Cs2ZnCl2F3 (Cmmm) was studied in DFT-PBEsol, where its density of states within about 0.4 eV of the Fermi level equals 0.333 states/eV per atom, its shear modulus (Hill average) equals 14.71 GPa, its Young's modulus (Hill average) equals 37.97 GPa, its highest zone-centre vibration of the computed cell equals 476.3 cm⁻¹, its Poisson's ratio (Hill average) equals 0.291 and its longitudinal speed of sound in a polycrystal equals 3.404 km/s.
Hg2Mg4SeTe5 (P3m1) was studied in r2SCANh, where its calculated band gap equals 0.75 eV.
Ba2AgAsO6 (I4/m) was studied in SevenNet-l3i5 (machine-learned potential) (remark: doubtful: it relaxed to a cell whose proportions differ from the given one's by over 8%), where its lowest optical phonon at the zone centre (negative if imaginary) equals 100.0 cm⁻¹.
LaRh2NiB (P4/mmm) was studied in DFT-PBEsol, where its volume equals 14.5 Å³/atom.
Within DFT-PBEsol, Y3NO3 (R-3m) is found to have a lowest optical phonon at the zone centre (negative if imaginary) of 90.31 cm⁻¹, a mean electronic relative permittivity of 5.052, a mean lattice thermal conductivity at 300 K of 14.80 W/(m K), a lattice thermal conductivity across the c axis at 300 K of 13.70 W/(m K), a lattice thermal conductivity along the c axis at 300 K of 17.01 W/(m K) and a mean lattice thermal conductivity at 300 K with a single isotope of each element of 14.80 W/(m K).
Within DFT-r2SCAN, W2Ru3Al (P4/mmm) is found to have a density of 13.55 g/cm³, a mean distance to the nearest neighbour of 2.635 Å, a lattice constant a of 2.903 Å, a lattice constant c of 10.15 Å and a mean distance from the W site to its 14 nearest neighbours of 2.864 Å.
Within PET-OMAD-S (machine-learned potential), InAl7N5AsP2 (Pm) (-2% uniaxial strain along [010]) is found to have a lowest optical phonon at the zone centre (negative if imaginary) of 73.08 cm⁻¹.
Within LDA (VWN), RuNiAgAl2 (I4mm) is found to have a density of states within about 0.2 eV of the Fermi level of 0.388 states/eV per atom.
In2Al2N3As (Pm) ((001) plane strained biaxially by -1%) was studied in BLYP, where its volume equals 16.6 Å³/atom.
Within r2SCAN+SOC, Ti2VB2 (P4/mbm) is found to have a density of states within about 0.2 eV of the Fermi level of 0.889 states/eV per atom.
InB4NAs4 (R3m) was studied in DFT-PBEsol, where its calculated band gap equals 0.23 eV.
BeInAlTe4 (I-4) was studied in rVV10 (remark: doubtful: it includes the strain energy of another functional's geometry), where its energy of formation equals -0.32 eV/atom.
Within r2SCAN+rVV10, TiMo3S2Se6 (P3m1) (remark: doubtful: it includes the strain energy of another functional's geometry) is found to have an energy of formation of -0.90 eV/atom.
HfZrMoRh (F-43m) was studied in PET-OMat-S (machine-learned potential), where its volume equals 17.8 Å³/atom.
Within DFT-PBEsol, CaLa2Ir (R-3m) (remark: without LO-TO splitting) is found to have a top optical phonon of 136 cm-1.
Within DFT-r2SCAN, FrFeF6 (R-3) is found to have a net moment of 0.38 μB/atom.
Cu2ZnSnS4 (I-4) (-4.5% uniaxial strain along [001], other dimensions held) was studied in PBEsol+D3(BJ), where its calculated band gap equals 0.28 eV.
Within DFT-r2SCAN, chalcopyrite silver gallium ditelluride ([110] axis strained uniaxially by -2.25%) (remark: without LO-TO splitting) is found to have a top optical phonon of 203 cm-1.
Within MS1, LaCoSi3 (I4mm) is found to have a density of states within about 0.2 eV of the Fermi level of 0.359 states/eV per atom.
GePTe3 (R-3) ((0001) plane strained biaxially by -1.5%) was studied in r2SCAN+D3(BJ) (remark: doubtful: it relaxed to a cell whose proportions differ from the given one's by over 8%), where its calculated smallest direct gap equals 0.827 eV.
calcium disulphide (I4/mcm) was studied in HSE12, where its calculated smallest direct gap equals 3.409 eV.
Within r2SCAN+D3(BJ), HfV2S4Se2 (P-3m1) is found to have a density of states within about 0.2 eV of the Fermi level of 0.345 states/eV per atom, a spin polarisation near the Fermi level of 85.28 % and a largest spin moment on one atom of 1.268 μB.
Within HSE12s, Ag2Ga2TeSe3 (C2) (constrained to the Ag2Al2TeSe3 lattice) is found to have a calculated band gap of 1.48 eV.
Within DFT (LDA), LiCuS (P6_3/mmc) is found to have an energy of formation of -0.80 eV/atom.